When a surface Mo atom (bonded to 10 Mo, and to In of the adsorbate; 0.1 Å below the adsorbate-free surface's top heavy atom; one of 2 alike) beside the adsorbed product of the step InMe3 → InMe2* + Me* on Mo(110) (clean surface) (coverage 0.89 per nm²) is calculated with r²SCAN+rVV10 (remark: the product may have lower forms), the minimum bond distance r_min(Mo–Mo) is 2.61 Å, the d_max(Mo–Mo) is 3.29 Å and the Mo–In(ads) bond length is 2.72 Å.